crystal, space group, case, theory, remark, result
NiSi2, Fm-3m, "randomly placed F atoms on Si sites, 5.8 per 100 lattice sites, or 9% of the Si sites", r²SCAN on PBEsol geometries, many defects may have changed form on relaxing; not fully relaxed, N(EF) 0.22 states/(eV atom)
monoclinic HfO2, -, "lutetium–scandium defect pair (LuHf–ScHf), charge -1, spin 1/2, about C1 symmetry, nucleus: O with 2 Hf at 2.00 to 2.09 Å and 1 Lu at 2.14 Å, 2.88 Å from the atom with the most spin", HSE06, this charge is never the stable one, smallest-magnitude principal value of the ¹⁷O hyperfine tensor -0.34 MHz; ¹⁷O A-tensor eigenvalue of intermediate magnitude -0.46 MHz; ¹⁷O A-tensor eigenvalue of largest magnitude -11.4 MHz; core correction A1c to the ¹⁷O Fermi-contact hyperfine coupling 2.88 MHz
unsupported (101) nanosheet comprising 6 cationic layers of t-ZrO2 (P42/nmc), -, "unpassivated, 1 substitutional Al on Zr and 1 F on O per 45 Å² cell in cation layer 1 from the surface, orientation indexed to a = 3.6 Å, b = 3.6 Å, c = 5.2 Å", r²SCAN+rVV10, not checked against measurements, E_sol per Al (corundum + HF → monoclinic ZrO2 + H2O) -0.808 eV per Al; change in the vacuum level difference across the slab relative to the undoped slab (surface closer to the dopants minus surface farther away) 0.11 eV
amorphous Ga-Zn mixed oxide with a molar Ga-to-Zn ratio of 1:2, -, "Ga atom (neighbours O at 1.85, 1.90 and 1.92 Å; nearest metal Zn at 2.87 Å; 1.64 Å from the defect) with the most spin in its sphere at an O vacancy (charge +1; the missing O was bonded to 1 Ga and 2 Zn; nearest metals Ga at 1.6 Å, Zn at 1.9 Å, Zn at 2.1 Å, Ga at 2.9 Å and Zn at 3.4 Å)", r2SCAN, not checked against measurements; a learned potential made the glass; this method's Ga and In couplings were 30 to 70% too small in two measured radicals; the isotropic part lacks core polarization; this form is never the stable one in HSE06, a_iso for ⁶⁹Ga 2451 MHz; ⁶⁹Ga principal hyperfine coupling (smallest in magnitude) 2376 MHz; ⁶⁹Ga hyperfine principal value (intermediate in magnitude) 2377 MHz; largest-magnitude ⁶⁹Ga A-tensor principal component 2600 MHz